Simulation summary

Zr4AsP3 in R-3m
functional: DFT (r2SCAN)
E_f: -1.46 eV per atom

SnBi₂Se in P2₁/m, No. 11
functional: r²SCAN+rVV10
E_f: -0.15 eV per atom